{"formula": "intermetallic MgHfZr", "sg": "P4/nmm, tetragonal", "xc": "r2SCAN", "colour parameter L*": 83, "CIE a*": -1, "b*": 6, "C*": 6}
{"formula": "intermetallic V2CrNi", "sg": "P4/mmm, tetragonal", "xc": "r2SCAN", "colour parameter L*": 78, "CIE a*": 0.00, "b*": -5, "C*": 5}
{"formula": "Sc2Pd3Si2", "sg": "Pbam", "xc": "r2SCAN", "colour parameter L*": 76, "CIE a*": 1, "b*": 4, "C*": 4}
{"formula": "intermetallic Pd8InBi2", "sg": "Immm, orthorhombic", "xc": "r2SCAN", "colour parameter L*": 82, "CIE a*": -1, "b*": 6, "C*": 6}
{"formula": "intermetallic LaRuZnGa2", "sg": "P4/mmm, tetragonal", "xc": "r2SCAN", "colour parameter L*": 72, "CIE a*": -3, "b*": 0.00, "C*": 3}
{"formula": "Sc2AgZn3", "sg": "Pmm2", "xc": "r2SCAN", "colour parameter L*": 77, "CIE a*": 6, "b*": 7, "C*": 9}
{"formula": "Au3In", "sg": "P63/mmc", "xc": "r2SCAN", "colour parameter L*": 82, "CIE a*": -1, "b*": 1, "C*": 1}
{"formula": "CrFe3B2", "sg": "Fmm2", "xc": "r2SCAN", "colour parameter L*": 81, "CIE a*": -1, "b*": 1, "C*": 2}
{"formula": "LaTe2", "sg": "P4/nmm", "xc": "r²SCAN+rVV10", "colour parameter L*": 59, "CIE a*": 2, "b*": -9, "C*": 9}
{"formula": "AgAuIn2", "sg": "Amm2", "xc": "r2SCAN", "colour parameter L*": 92, "CIE a*": 0.00, "b*": 0.00, "C*": 0.00}
{"formula": "intermetallic TaPd2Au", "sg": "Pmmm, orthorhombic", "xc": "r2SCAN", "colour parameter L*": 78, "CIE a*": -3, "b*": 2, "C*": 3}
{"formula": "titanium rhodium silicide (TiRhSi)", "sg": "P21/m, monoclinic", "xc": "r2SCAN", "colour parameter L*": 80, "CIE a*": -1, "b*": 3, "C*": 4}
{"formula": "ErAgSi", "sg": "P-62m", "xc": "r2SCAN", "colour parameter L*": 74, "CIE a*": 0.00, "b*": -1, "C*": 1}
{"formula": "intermetallic RhPtZnIn", "sg": "F-43m, cubic", "xc": "r2SCAN", "colour parameter L*": 74, "CIE a*": 4, "b*": 8, "C*": 9}
{"formula": "SrScIn", "sg": "P4/nmm", "xc": "r2SCAN", "colour parameter L*": 74, "CIE a*": -1, "b*": -3, "C*": 3}
{"formula": "intermetallic SrRuGa", "sg": "P4/nmm, tetragonal", "xc": "r2SCAN", "colour parameter L*": 71, "CIE a*": 1, "b*": -2, "C*": 2}
{"formula": "intermetallic YZr2Ni9", "sg": "P4/mmm, tetragonal", "xc": "r2SCAN", "colour parameter L*": 83, "CIE a*": 1, "b*": 2, "C*": 3}
{"formula": "intermetallic Mg3Ga4", "sg": "Immm, orthorhombic", "xc": "r2SCAN", "colour parameter L*": 93, "CIE a*": -2, "b*": -1, "C*": 2}
{"formula": "Sc5Mg2Rh2Pd", "sg": "P4/mbm", "xc": "r2SCAN", "colour parameter L*": 77, "CIE a*": 4, "b*": 4, "C*": 6}
{"formula": "intermetallic Ti8Bi", "sg": "I4/mmm, tetragonal", "xc": "r2SCAN", "colour parameter L*": 77, "CIE a*": 4, "b*": 0.00, "C*": 4}
{"formula": "intermetallic YPt4Al3", "sg": "R-3m, rhombohedral", "xc": "r2SCAN", "colour parameter L*": 85, "CIE a*": -3, "b*": 7, "C*": 7}
{"formula": "yttrium ruthenium iridium boride (YRu2IrB)", "sg": "P4/mmm, tetragonal", "xc": "r2SCAN", "colour parameter L*": 72, "CIE a*": 0.00, "b*": -9, "C*": 9}
{"formula": "intermetallic LaAuZn2Al", "sg": "Imm2, orthorhombic", "xc": "r2SCAN", "colour parameter L*": 79, "CIE a*": -2, "b*": 3, "C*": 4}
{"formula": "yttrium titanium iridium silicide (Y2TiIr4Si3)", "sg": "P-4m2, tetragonal", "xc": "r2SCAN", "colour parameter L*": 73, "CIE a*": 2, "b*": -3, "C*": 3}
{"formula": "intermetallic Sr3Zn8", "sg": "Immm, orthorhombic", "xc": "r2SCAN", "colour parameter L*": 88, "CIE a*": 1, "b*": 5, "C*": 5}
{"formula": "intermetallic SrMgZnIn2", "sg": "I4mm, tetragonal", "xc": "r2SCAN", "colour parameter L*": 81, "CIE a*": 0.00, "b*": -3, "C*": 3}
{"formula": "Sr2Au3ZnAl4", "sg": "P-4m2", "xc": "r2SCAN", "colour parameter L*": 84, "CIE a*": 0.00, "b*": 4, "C*": 4}
{"formula": "intermetallic RhZn", "sg": "C2/m, monoclinic", "xc": "r2SCAN", "colour parameter L*": 84, "CIE a*": -2, "b*": 3, "C*": 4}
{"formula": "Ir3Ge2P2", "sg": "P21/c", "xc": "r2SCAN", "colour parameter L*": 74, "CIE a*": 0.00, "b*": -1, "C*": 1}
{"formula": "Sr2Ga3Si", "sg": "Fmmm", "xc": "r2SCAN", "colour parameter L*": 74, "CIE a*": -6, "b*": 6, "C*": 8}
{"formula": "iridium boride (Ir2B3)", "sg": "P63/mmc, hexagonal", "xc": "r2SCAN", "colour parameter L*": 78, "CIE a*": -1, "b*": 2, "C*": 3}
{"formula": "tantalum gallium antimonide (Ta6GaSb)", "sg": "Pm-3, cubic", "xc": "r2SCAN", "colour parameter L*": 79, "CIE a*": 0.00, "b*": 3, "C*": 3}